Computed values

| formula | system | theory | remark | E(q) − [E(q+1) + E(q−1)]/2 (positive means charge state q is never stable) [eV] |
|---|---|---|---|---|
| non-crystalline InGaZnO₄ formed by cooling at 3 kelvin per picosecond | O vacancy (charge +1; the missing O was bonded to 2 In and 1 Ga; nearest metals Ga at 1.7 Å, In at 1.9 Å, In at 2.4 Å, Zn at 3.2 Å and Zn at 3.3 Å) | HSE | not checked against measurements; a learned potential made the glass | 0.84 |